Computed values

DFT (r2SCAN) predicts that PtTi₃Te₆ (R3̄) has an interband ε2 (3 eV) of 12 and an interband ε2 (5 eV) of 8.3. DFT (r2SCAN) predicts that La₂Pd₂Cu (C2/m) has an interband ε2 (0.5 eV) of 73, an interband ε2 (0.75 eV) of 45, an interband ε2 (1 eV) of 32, an interband ε2 (1.25 eV) of 27, an interband ε2 (1.5 eV) of 22 and an interband ε2 (2 eV) of 13. DFT (r2SCAN) predicts that YMgZnGa (F4̄3m) has an interband ε2 (3 eV) of 19 and an interband ε2 (5 eV) of 4.7. DFT (r2SCAN) predicts that YPdAl (Pnma) has an interband ε2 (3 eV) of 8.1 and an interband ε2 (5 eV) of 7.5. DFT (r2SCAN) gives SrAu3Ga5 (Cmcm) an interband ε2 (0.5 eV) of 75, an interband ε2 (0.75 eV) of 72, an interband ε2 (1 eV) of 50, an interband ε2 (1.25 eV) of 43, an interband ε2 (1.5 eV) of 37 and an interband ε2 (2 eV) of 25. DFT (r2SCAN) predicts that La₆Mg₂₃Ru (Fm3̄m) has an interband ε2 (0.5 eV) of 88, an interband ε2 (0.75 eV) of 74, an interband ε2 (1 eV) of 57, an interband ε2 (1.25 eV) of 40, an interband ε2 (1.5 eV) of 33 and an interband ε2 (2 eV) of 21. DFT (r2SCAN) predicts that HfZrS (C2/m) has an interband ε2 (3 eV) of 15 and an interband ε2 (5 eV) of 8.2. DFT (r2SCAN) gives Pd₉Sn₂Te (P4/mmm) an interband ε2 (0.5 eV) of 47, an interband ε2 (0.75 eV) of 30, an interband ε2 (1 eV) of 41, an interband ε2 (1.25 eV) of 45, an interband ε2 (1.5 eV) of 44 and an interband ε2 (2 eV) of 30. DFT (r2SCAN) predicts that Sc5MgCu4 (P4/mmm) has an interband ε2 (0.5 eV) of 66, an interband ε2 (0.75 eV) of 35, an interband ε2 (1 eV) of 20, an interband ε2 (1.25 eV) of 14, an interband ε2 (1.5 eV) of 13 and an interband ε2 (2 eV) of 9.5. DFT (r2SCAN) gives La₂Pt₃Ga₆ (P6̄2m) an interband ε2 (0.5 eV) of 98, an interband ε2 (0.75 eV) of 78, an interband ε2 (1 eV) of 46, an interband ε2 (1.25 eV) of 25, an interband ε2 (1.5 eV) of 25 and an interband ε2 (2 eV) of 11. DFT (r2SCAN) gives LaAgZnAl (F4̄3m) an interband ε2 (0.5 eV) of 1.8, an interband ε2 (0.75 eV) of 6.2, an interband ε2 (1 eV) of 11, an interband ε2 (1.25 eV) of 34, an interband ε2 (1.5 eV) of 44 and an interband ε2 (2 eV) of 19. DFT (r2SCAN) predicts that YSc₄Se₅ (Immm) has an interband ε2 (3 eV) of 1.1 and an interband ε2 (5 eV) of 7.6. DFT (r2SCAN) predicts that ZrPdCuIn (F4̄3m) has an interband ε2 (3 eV) of 11 and an interband ε2 (5 eV) of 14. DFT (r2SCAN) gives Tb₂MnGa₆ (Fm3̄m) an interband ε2 (3 eV) of 20 and an interband ε2 (5 eV) of 9.6. DFT (r2SCAN) predicts that YSn (Pnma) has an interband ε2 (3 eV) of 15 and an interband ε2 (5 eV) of 9.3. DFT (r2SCAN) gives TiAgAu (P4/nmm) an interband ε2 (3 eV) of 12 and an interband ε2 (5 eV) of 6.2.